Computed values

A two-dimensional (2D) nanosheet of TaMo$_{3}$Se$_{8}$ in Pm (1L) was studied in r2SCAN+rVV10, where its DOS within ~0.2 eV of E$_{F}$ equals 0.372 states/eV per atom.
The point defect $\mathrm{Cl_{O}}$ (site 1 of 6) in sodium potassium niobate in Pm (1-in-24 replacement) was studied in hybrid DFT (HSE06), where its calculated maximum gap around the Fermi energy equals 2.839 eV and its calculated ε(lowest unoccupied) − ε(highest occupied) equals 0.000 eV.
Within hybrid DFT (HSE06), the neutral point defect $\mathrm{Vac_{Zr}}$ (next to 4 In and 8 Zr) in HfZr$_{6}$In in P4/mmm (32-atom supercell) is found to have a DOS within ~0.4 eV of E$_{F}$ of 0.914 states/eV per atom.
Within RS-DDH, Zr substituting for Cu in CuBC4N4 in P-43m (1 in 4) (remark: doubtful: the run may have ended in a false, metastable or unconverged electronic or spin state) is found to have a calculated ε(lowest unoccupied) − ε(highest occupied) of 0.000 eV.
The neutral point defect $\mathrm{Cu_{i}}$ in Cs$_{2}$SnCl$_{4}$Br$_{2}$ in I4/mmm (36-site supercell, all Δμ = 0 relative to the elemental phases) was studied in hybrid DFT (HSE06) (remark: doubtful: it includes the strain energy of another functional's geometry), where its formation enthalpy equals 1.41 eV.
Within DFT (PBEsol), Zr$_{2}$ZnAl in I4/mmm is found to have a lowest Γ-point phonon frequency excluding acoustic modes (imaginary reported as negative) of 145.6 cm-1.
The point defect $\mathrm{Ir_{Ti}}$ in 1T-titanium ditelluride in P-3m1 (1-in-9 replacement) was studied in r2SCAN+rVV10, where its substitution energy equals 2.04 eV.
A (001) film of Ba3Ag2Sn2 (about 8 Å thick (on the ordered crystal's own axes)) was studied in rMS-RPBEl, where its E$_{vac}$ − E$_{F}$ equals 2.48 eV.
Within hybrid DFT (HSE06), a sheet of SnGeS2Se2 in P21/m (2 layers) is found to have an electron affinity (EA) of 5.24 eV.
Within r2SCAN+D3(BJ), LaRuSbO$_{6}$ in P312 is found to have a maximum local spin moment of 1.297 μ_B.
Within N12, the (110) surface of Sc3ZnAl2 in P4/mmm (9.3 Å film) (remark: doubtful: it includes the strain energy of another functional's geometry) is found to have a surface energy of 1.55 J m-2.
Within hybrid DFT (HSE06), the neutral point defect $\mathrm{In_{i}}$ in SrMg$_{6}$In$_{6}$ in C2/m (26-site supercell, all Δμ = 0 relative to the elemental phases) (remark: doubtful: it includes the strain energy of another functional's geometry) is found to have a formation enthalpy of 0.93 eV.
Sb$_{2}$SSe$_{2}$ in R3m was studied in rVV10 (remark: doubtful: the gap is so narrow that the bands may be inverted), where its hole conductivity effective mass (directional harmonic mean) equals 0.829 m0.
Within PET-OMat-S (machine-learned potential), BeAg2SnSe4 in I-4 (remark: without LO-TO splitting) is found to have a highest optical phonon frequency at Γ of 446 cm-1.
CrRh$_{3}$ (11-20) in P-6m2 (film thickness 5.3 Å) was studied in hybrid DFT (HSE06), where its DOS within ~0.2 eV of E$_{F}$ equals 0.843 states/eV per atom.
Ca4SiGeO8 in Cmmm was studied in rigid-ion Morse (force field), where its transverse acoustic velocity v$_{T}$ in polycrystalline form equals 4.395 km/s and its Θ$_{D}$ (elastic) equals 650.3 K.